Simulation summary

Calculations on In on Hf's site near the interface of amorphous HfO2 on amorphous In2O3 (5.4 Å into the amorphous HfO2 from interface 1, at a site bonded to 7 O) with r2SCAN meta-GGA (remark: one site in one model; includes a wider rearrangement of the stack; involves a charge at which the stack's own anions bond to each other; the same calculation in HSE06 missed its lab check) yield a transition level above valence band of amorphous In2O3 (+1/-1) of 0.29 eV.